## ordered GeS0.5Se0.5 (No. 25)
PET-OMat-S (machine-learned potential) results
remark: without LO-TO splitting
highest-frequency Γ mode without LO–TO splitting: 225 cm-1